When GeSiSe3 (space group C2/m) is calculated with r²SCAN+rVV10, the mdh* is 1.8 m₀, the effective density of states at the valence band edge at 300 K is 6e+19 cm^-3 and the E(VB) − E(VB−1) is 0.37 eV.